Calculated properties

crystal & symmetry & case & method & remark & result \\
\hline
Ca1 Ir1 Sn1 & P4/nmm, no. 129 & - & MS-B86bl & - & cell volume per atom 23.4 Å³ per atom \\
Ta3PdZn2 & P4/mmm & - & PET-MAD-S 1.6 (machine-learned potential) & - & cell volume per atom 16.0 Å³ per atom \\
Sr2Au2AsP & Amm2 & - & PET-OMat-S (machine-learned potential) & - & cell volume per atom 26.2 Å³ per atom \\
D022 vanadium trialuminide & - & -1.6% uniaxial strain along [100] & MACE-MPA-0 (machine-learned potential) & - & lowest zone-center optical phonon frequency (negative if imaginary) 196.7 cm⁻¹ \\
Ir1 Ta2 W2 & I4/mmm, no. 139 & - & r2SCAN+rVV10 & - & calculated electronic band gap 0.00 eV \\
Cd4 Mg2 S1 Se3 Te2 & C2, no. 5 & - & PBEsol+D3(BJ) & - & electron band mass 0.10 m_0 \\
ordered Mg$_{0.5}$Zn$_{0.5}$La$_2$N$_2$ & Cmmm, no. 65 & - & WC & - & cell volume per atom 18.3 Å³ per atom \\
Al1 In3 N3 Sb1 & Pmm2, no. 25 & - & PET-OMat-S (machine-learned potential) & - & cell volume per atom 18.5 Å³ per atom \\
Ag2 Be1 I4 & I$\bar{4}$2m, no. 121 & - & GGA-PBEsol & - & lowest zone-center optical phonon frequency (negative if imaginary) 30.35 cm⁻¹; average ε$_∞$ 4.786; isotropic average of the lattice thermal conductivity tensor at 300 K 0.639 W/mK; lattice thermal conductivity perpendicular to the c axis at 300 K 0.537 W/mK; lattice thermal conductivity in the c direction at 300 K 0.841 W/mK; κ$_l$,avg (300 K, no isotope scattering) 0.639 W/mK \\
Cd1 P1 Rb1 & P6$_3$/mmc, no. 194 & - & r²SCAN & without LO-TO splitting & maximum zone-center phonon frequency (no LO-TO splitting) 269 cm⁻¹ \\
Au1 H2 Li1 & R$\bar{3}$m, no. 166 & -3% uniaxial strain along [11-20] & DFT-LDA & - & lowest zone-center optical phonon frequency (negative if imaginary) 237.9 cm⁻¹ \\
Ca1 Cs2 S1 Te1 & Ima2, no. 46 & - & OFR2 & - & hole effective mass m$_h$* harmonically averaged over directions 1.108 m_0 \\